Calculated properties

Compound & Space group & Case & Functional & Remark & Result \\
\hline
hydroxylated wurtzite ZnO(0001), with 5.6 bridging OH per nm², after replacing 5.5 OH per nm² by Br & - & 1.08 nm² cell & r²SCAN+rVV10 & from a provisional projection; the polar slab has an unscreened field & bond-averaged Br-Zn ICOHP for added Br atoms with Zn coordination number 2 -1.54 eV; ICOBI-derived mean bond order of Br–Zn bonds formed by added Br having 2 Zn in the first coordination shell 0.27 \\
a-InGaZnO4 (cooling rate 3 K/ps) & - & In atom (bonded to 5 O; to 6 O without the defect; 3.53 Å from the defect) at interstitial H (charge +1; as a hydroxyl; nearest metals Zn at 2.5 Å, In at 2.6 Å, Ga at 2.9 Å, Zn at 2.9 Å and Zn at 3.1 Å) & HSE06 on r²SCAN geometries & such values missed their lab check, which had only other elements; a learned potential made the glass; includes a lasting rearrangement of the glass & ¹¹⁵In nuclear quadrupole coupling constant (C_Q) 363 MHz \\
CHCHCHCCCHO(ads) → CHCCCHO(ads) + C2H2(ads) on Mo(110) & - & - & harmonic transition-state theory on RPBE//rev-vdW-DF2 & - & log10 of the rate constant of the forward reaction in s⁻¹ at 200 °C 8.4; log10 of the rate constant of the forward reaction in s⁻¹ at 300 °C 9.2; log10 of the rate constant of the forward reaction in s⁻¹ at 400 °C 9.8; log10 of the reverse rate constant in s⁻¹ at 300 °C, per site at unit coverages 0.0 \\
gas-phase dissociative ionization e⁻ + AlH(NMe2)2 → Al(NMe2)2⁺ + H + 2 e⁻ & - & - & CCSD(T)//ωB97X-D3(BJ) & not checked against measurements & thermochemical threshold at 0 K 9.98 eV \\
amorphous mixed oxide of indium, gallium and zinc in the atomic proportions 1:3:6 & - & Zn atom (bonded to 4 O; 3.75 Å from the defect) at an O vacancy holding one H (charge +1; as H on metal; the missing O was bonded to 2 Ga and 2 Zn; nearest metals Ga at 1.9 Å, Zn at 2.1 Å, Zn at 2.5 Å, Ga at 3.0 Å and Zn at 3.1 Å) & r²SCAN & such values missed their lab check; a learned potential made the glass & ⁶⁷Zn NMR quadrupolar coupling parameter C_Q 25.7 MHz; η (EFG) 0.52 \\
otherwise clean Ge(001)-2×1 with an in-plane strain of +1.5% & - & reaction Cl* + H* → HCl(g) (recombinative desorption) at neighbouring atoms of two dimers in one row (Ge-Cl and Ge-H), 2.64 nm² cell & RPBE//r²SCAN+rVV10 & r2SCAN+rVV10 missed its lab check on barriers & activation energy barrier (E_a) 1.24 eV; reverse barrier from the adsorbed products 0.07 eV; max(E_j − E_i) over all states i and later states j of the reaction path, including the desorbed state 1.24 eV \\
beta-Si3N4 & P63/m & interstitial Pt, charge +1, spin 1/2, about Ci symmetry, nucleus: Si with 4 N at 1.71 to 1.77 Å, 2.84 Å from the atom with the most spin, mean of 2 alike & PBEsol on HSE06 geometries & the isotropic part lacks core polarization & isotropic hyperfine constant a(²⁹Si) -1.22 MHz; ²⁹Si anisotropic hyperfine parameter b (with A∥ = a + 2b) -0.53 MHz \\
atomic Br adsorbed on Si-terminated C54-TiSi2(111) precovered with 17.6 Si per nm² & - & 1.36 nm² cell & rev-vdW-DF2 & the surface itself rearranges; the layer rearranges into a lower form than its reference; the layer has a lower arrangement that the search missed; the search may have missed a lower arrangement of the layer & net adsorbate charge (Bader partitioning of the electron density) -0.65 e; work function shift upon adsorption 0.21 eV; highest-frequency harmonic mode of the adsorbate 192 cm-1 \\